Calculated properties

Crystal  Space group  Theory  Computed band gap [eV]
Cd<sub>3</sub>Sn<sub>2</sub>Se<sub>2</sub>Te<sub>3</sub>  C2/m  DFT (PBEsol)  0.00